First-principles data

Formula  Symmetry  System  Functional  Remark  Result
hydroxylated hexagonal La2O3(0001) surface with 10.0 OH/nm²  -  band of the bend of OH bonded to three La (one mode per cell) at the reacting site after the step O-H* + SiMe3(NMe2) → O-SiMe3* + HNMe2, 1.2 nm² cell  DFT-PBEsol  not checked against measurements; one of several forms of this termination; the product may have lower forms  out-of-plane IR intensity per cell 3.4 km/mol
adsorbed cyclopentadienyl on the Pt(111) surface  -  -  optB88-vdW//rev-vdW-DF2  the same calculation in rev-vdW-DF2 missed its lab check  formation energy (reference species: CH4(g), H2(g)) 4.04 eV
bare wurtzite ZnO(10-10)  -  surface Zn atom (bonded to 3 O, and to Cl of the adsorbate; 0.1 Å below the adsorbate-free surface's top heavy atom) beside the adsorbed product of the step TiCl3* → TiCl2* + Cl* (earlier: TiCl4 dissociates at its bond to Cl), coverage 0.75 per nm²  r2SCAN on r2SCAN+rVV10 geometries  the product may have lower forms  ground-state Bader charge of Zn 1.26 e; Bader charge of Zn with the core hole (hole charge included) 1.82 e
Ta(NH)I3_ad + H_ad → Ta(NH)I2_ad + HI_ad on TaN(10-11) (ε phase, N-terminated)  -  -  harmonic transition-state theory on optB88-vdW//rev-vdW-DF2  the same calculation in rev-vdW-DF2 missed its lab check on barriers; a pose with a barely broken bond is lower; the barrier may be far too high, as the path may not begin at the reactant's lowest pose  log10 k_fwd (s⁻¹ per site, unit coverages) at 200 °C -13.9; log10 k_fwd (s⁻¹ per site, unit coverages) at 300 °C -9.2; log10 k_fwd (s⁻¹ per site, unit coverages) at 400 °C -5.8
Zr–CH3C(CH2)CH3 bond cleavage in Zr(CH3C(CH2)CH3)I3* to ZrI3* + CH3C(CH2)CH3* on the Al-terminated (110) surface of D023-ZrAl3  -  -  rev-vdW-DF2  this method puts whole depositions too far uphill  reaction energy with each species adsorbed separately 0.26 eV
wurtzite gallium mononitride  P63mc, no. 186  Ru-for-Ga substitution (RuGa), charge -1, spin 2, about Cs symmetry  r2SCAN on HSE06 geometries  the ground state is unsure  total net spin on gallium atoms 0.20 electrons; total net spin on nitrogen atoms 0.85 electrons; total net spin on ruthenium atoms 2.95 electrons
β-trisilicon tetranitride  P63/m, no. 176  As-for-N substitution (AsN), 6h N site, charge -2, As relaxed off the site, no free-carrier scattering, 1e20 defects/cm³  HSE06 (partly with r2SCAN force constants) + T-matrix and Boltzmann transport  the same calculation in r2SCAN missed its lab check on dopants that give free carriers; the defect's scattering is probably a little low; this method makes the pure crystal's conductivity far too high  average phonon-defect scattering rate at 2 THz due to force-constant changes only 0.83 ns⁻¹; average phonon-defect scattering rate at 3 THz due to force-constant changes only 7.8 ns⁻¹; average phonon-defect scattering rate at 4 THz due to force-constant changes only 21 ns⁻¹; average phonon-defect scattering rate at 6 THz due to force-constant changes only 200 ns⁻¹; average phonon-defect scattering rate at 8 THz due to force-constant changes only 220 ns⁻¹; average phonon-defect scattering rate at 12 THz due to force-constant changes only 200 ns⁻¹
O_N point defect near the interface of SiO2 on Si3N4  -  0.4 Å into the amorphous Si3N4 from interface 2, at a site bonded to 3 Si, Fermi level at the VBM of amorphous Si3N4, against O2 molecules and N2 molecules  HISS  one site in one model; not checked against measurements  E_f (q = +1) -4.21 eV